Calculated properties

We ran ωB97M-V//ωB97X-D3(BJ) on gaseous Zr(CF3)Cl3 (name: trichloro(trifluoromethyl)zirconium) and found that its cation energy change on optimisation from the neutral molecule's geometry (cation isomerises) is -1.53 eV and its ΔE for anion relaxation from the neutral equilibrium structure is -0.52 eV. When Si on the Al site (SiAl) in α-aluminium oxide (charge state -1, free-carrier scattering neglected, defect concentration 1 × 10²⁰ cm⁻³, directionally averaged) is calculated with PBEsol (partly with r2SCAN force constants) + T-matrix and Boltzmann transport (remark: the same calculation in r2SCAN missed its lab check on dopants that give free carriers; rough, as a distortion around the defect is nearly unstable), the lattice thermal conductivity κ_L at 300 K in the mass-only approximation for defect scattering is 36.5 W/mK. We ran ωB97M-V//r2SCAN+rVV10 with a CCSD(T) cluster correction on the reaction O-Sn(NMe2)3* + OH → O-Sn(NMe2)2(OH)* + NMe2 (ligand's substitution by a radical; following O-H* + Sn(NMe2)4 → O-Sn(NMe2)3* + HNMe2; the grafted Sn is bonded to one O of the surface) on SiO2(101) surface (α-cristobalite) bearing 4.9 OH/nm² as single silanols (1.63 nm² surface cell) (remark: not checked against measurements; an electron probably moves on adsorption; the saddle may be that of another motion; the surface has already gained unpaired spins) and found that its activation energy with respect to the adsorbed reactant is 0.28 eV and its effective energy barrier including the desorption step (largest climb from any state to any later state) is 0.77 eV. When Rh-site Te at the energy barrier top for 1/6[11-2] shear on (111) in metallic rhodium (space group Fm-3m) is calculated with RPBE on r2SCAN geometries (remark: not checked against measurements), the segregation energy at the site closest to the fault plane (negative = bound) is -0.250 eV.